Compound, Symmetry, Functional, Result
Y₄Pd₁₅Sb, P4/mmm, r2SCAN meta-GGA, Fermi-level density of states g(EF) in the presence of SOC 0.25 per eV per atom
ScIrCuIn, F4̄3m, r2SCAN meta-GGA, Fermi-level density of states g(EF) in the presence of SOC 0.57 per eV per atom
Ca₂YAu₂, P4/mbm, r2SCAN meta-GGA, Fermi-level density of states g(EF) in the presence of SOC 0.58 per eV per atom
Ta₂Nb₂C₃, C2/m, r2SCAN meta-GGA, Fermi-level density of states g(EF) in the presence of SOC 0.39 per eV per atom; cohesive energy with SOC 7.90 eV per atom
K4Ac3CdO8, C2/m, r2SCAN meta-GGA, Fermi-level density of states g(EF) in the presence of SOC 0.55 per eV per atom
ordered Hf₀.₇₅Zr₀.₂₅Si, Pm, r2SCAN meta-GGA, Fermi-level density of states g(EF) in the presence of SOC 0.18 per eV per atom; cohesive energy with SOC 6.17 eV per atom
IrTe2, Pa-3, r2SCAN meta-GGA, Fermi-level density of states g(EF) in the presence of SOC 0.82 per eV per atom
Yb₃Ni₆Si₂, Im3̄m, r2SCAN meta-GGA, Fermi-level density of states g(EF) in the presence of SOC 1.86 per eV per atom
Ba4CaPa3O12, Im-3m, r2SCAN meta-GGA, Fermi-level density of states g(EF) in the presence of SOC 0.66 per eV per atom
MgSbBr₆, R3̄m, r2SCAN+rVV10, Fermi-level density of states g(EF) in the presence of SOC 0.43 per eV per atom
YScAu, P6̄2m, r2SCAN meta-GGA, Fermi-level density of states g(EF) in the presence of SOC 0.57 per eV per atom
YPuTe₂, R3̄m, r2SCAN+rVV10, Fermi-level density of states g(EF) in the presence of SOC 0.88 per eV per atom
Cs₂Pb₂PaS₆, C2/m, r2SCAN+rVV10, Fermi-level density of states g(EF) in the presence of SOC 0.48 per eV per atom
FeRu4Ir7, P-1, r2SCAN meta-GGA, Fermi-level density of states g(EF) in the presence of SOC 0.94 per eV per atom; cohesive energy with SOC 6.19 eV per atom
Sc₂Sb, I4/mmm, r2SCAN meta-GGA, Fermi-level density of states g(EF) in the presence of SOC 0.87 per eV per atom
TiV5W6, Immm, r2SCAN meta-GGA, Fermi-level density of states g(EF) in the presence of SOC 0.95 per eV per atom; cohesive energy with SOC 6.14 eV per atom